Simulation summary

Ca<sub>2</sub>HfTaN<sub>4</sub> (R-3m)
functional: r2SCAN
magnetization M: 0.00 μB per atom

BiCr<sub>3</sub>S<sub>6</sub> (C2/m)
functional: r2SCAN+rVV10
magnetization M: 0.90 μB per atom

CuBe<sub>2</sub>Ta<sub>3</sub>N<sub>3</sub> (P3m1)
functional: r2SCAN
magnetization M: 0.00 μB per atom

HgI<sub>2</sub> (Pnma)
functional: HSE06+D3
magnetization M: 0.00 μB per atom